According to HSE, CsSn$_{2}$As$_{3}$O$_{12}$ [R-3] has a volume per atom of 15 Å³ per atom. According to r2SCAN+rVV10, antiperovskite Sr$_{3}$GeO [Pnma] has an electron density-of-states effective mass of 0.29 mₑ, a hole density-of-states effective mass of 0.46 mₑ, a minimum interband spacing to the next-higher band over near-edge electron states of 0.00 eV, a minimum directional electron effective mass of 0.14 mₑ, a largest principal value of the conduction-band effective mass tensor of 0.45 mₑ and an absolute CBM offset between spin channels of 0.00 eV. Experiment gives CdGeP2 (I-42d) a formation enthalpy of -97.2 kJ/mol. At the HSE level, chalcopyrite CdGeP2 [I-42d] shows a ΔH$_{f}$ of -0.2 eV atom⁻¹. According to r2SCAN+U, Sr2FeUO6 [P21/c] has a calculated density of 6.68 g/cm3 and a decomposition energy (negative if stable) of 45 meV atom⁻¹. According to r²SCAN, SnZnTi$_{6}$ [Pm-3] has a calculated density of 5.73 g/cm3, a decomposition energy (negative if stable) of 35 meV atom⁻¹, a cohesive energy of 4.31 eV atom⁻¹ and an electronic density of states at the Fermi level N(E$_{F}$) of 1.06 per eV per atom. At the r²SCAN level, CsAu2In2 [C2/m] shows a ΔH$_{f}$ of -0.3 eV atom⁻¹. According to a learned potential, at 300 K with vibrations, on a structure that the potential relaxed and DFT didn't, GaHf3N2 [P63/mmc] has a finite-temperature volume V at 300 K (MLIP, vibrations included) of 14.19 Å³ per atom. At the r²SCAN level, ZrTiN2 [P4/mmm] shows a K$_{0}$ of 272 GPa. According to r2SCAN+rVV10, In$_{2}$BaGe$_{2}$ [P-3m1] has a shear modulus μ of 28 GPa and a modulus of elasticity in tension of 70 GPa. At the r2SCAN+D4 level, Ge$_{4}$As$_{2}$Te$_{7}$ [R-3m] shows a volume per atom of 27 Å³ per atom. At the time-dependent r2SCAN level, Al$_{6}$PtGd$_{2}$Si$_{4}$ [R-3m] shows a main EELS peak energy (TDDFT) of 16.1 eV. At the linear response in r2SCAN level, La3Pd4Zn4 [Immm] shows a r2SCAN electron-phonon coupling constant λ including any spin-orbit correction of 0.51.